Simulation summary

According to r2SCAN, La6AuZn5 (Immm) has a formation energy per atom of -0.41 eV/atom.